Computed values

Compound & Symmetry & Case & Functional & Remark & Highest zone-center phonon [cm-1] \\
\hline
Ru₆BSi₂ & No. 189 & - & SevenNet-0 (machine-learned potential) & without LO-TO splitting & 530 \\
CoNiCu₂ & No. 156 & - & EAM (force field) & without LO-TO splitting & 299 \\
Au₄SSe & No. 38 & - & DFT (PBE) & without LO-TO splitting & 290 \\
B2 AlCo & Pm-3m & - & DFT (PBE) & without LO-TO splitting & 327 \\
Ru₄Ge₃Sn & No. 146 & - & PET-OMat-S (machine-learned potential) & without LO-TO splitting & 268 \\
MoSnSi & No. 153 & -1% biaxial strain in the (0001) plane & DFT (PBEsol) & without LO-TO splitting & 337 \\
HfWO₅ & No. 107 & - & PET-OMAD-S (machine-learned potential) & without LO-TO splitting & 1019 \\
In₃BN₄ & No. 6 & - & PET-MAD-S 1.6 (machine-learned potential) & without LO-TO splitting & 1047 \\